Simulation summary

* Cs₂LiSbI₆ (Fm3̄m, no. 225), +0.75% biaxial strain in the (001) plane: HSE06@PBE calculated lowest direct bandgap 2.890 eV
* ZrTiN₂ (P4/mmm, no. 123): PBEsol near-Fermi-level density of states (DOS, window half-width ≈ 0.2 eV) 0.400 states/eV per atom, average electron speed at the Fermi level 7.581 10⁵ m/s